First-principles data

Compound & Symmetry & Functional & Net moment [μB per atom] \\
\hline
AuBa$_{3}$H$_{5}$ & Cmcm, #63 & DFT-r2SCAN & 0.00 \\
Ni$_{5}$B$_{2}$ & C2/c, #15 & DFT-r2SCAN & 0.00 \\
Pt$_{11}$Ti$_{3}$H$_{2}$ & C222, #21 & DFT-r2SCAN & 0.00 \\
NaLi4H5 & I4/m & DFT-PBEsol & 0.00 \\
Ra3CoScO6 & Cmcm & DFT-r2SCAN & 0.00 \\
CdHf & P4/nmm, #129 & DFT-r2SCAN & 0.00 \\
Ta$_{2}$AlLi$_{7}$O$_{10}$ & C2, #5 & DFT-r2SCAN & 0.00 \\
Ru$_{2}$BaSiAs & I4mm, #107 & DFT-r2SCAN & 0.00 \\
AlPtMg & P4/nmm, #129 & DFT-r2SCAN & 0.00 \\
MgAs$_{2}$O$_{6}$ & P$\bar{3}$1m, #162 & DFT-r2SCAN & 0.00 \\
Pd$_{5}$Y$_{2}$Sr$_{3}$ & P4/mmm, #123 & DFT-r2SCAN & 0.00 \\
AgCuS & Cmcm & DFT-r2SCAN & 0.00 \\